DFT results

* MoF₄/Mo(110) adsorption system: optB88-vdW//rev-vdW-DF2 (remark: the same calculation in rev-vdW-DF2 missed its lab check on binding energies) Gibbs adsorption energy within the harmonic approximation at 200 °C and 10 Pa -2.82 eV, Gibbs adsorption energy within the harmonic approximation at 300 °C and 10 Pa -2.51 eV, Gibbs adsorption energy within the harmonic approximation at 400 °C and 10 Pa -2.21 eV
* H₂O/Ru(0001) adsorption system: optB88-vdW//rev-vdW-DF2 (remark: the same calculation in rev-vdW-DF2 missed its lab check on binding energies) Gibbs adsorption energy within the harmonic approximation at 200 °C and 10 Pa 0.45 eV, Gibbs adsorption energy within the harmonic approximation at 300 °C and 10 Pa 0.65 eV, Gibbs adsorption energy within the harmonic approximation at 400 °C and 10 Pa 0.85 eV
* SiClI₃ adsorbate on the silicon-terminated (112) face of tetragonal-phase MoSi₂: rev-vdW-DF2 (remark: this method missed its lab check on binding energies; an adsorbate has partly split) Gibbs adsorption energy within the harmonic approximation at 200 °C and 10 Pa -0.71 eV, Gibbs adsorption energy within the harmonic approximation at 300 °C and 10 Pa -0.46 eV, Gibbs adsorption energy within the harmonic approximation at 400 °C and 10 Pa -0.22 eV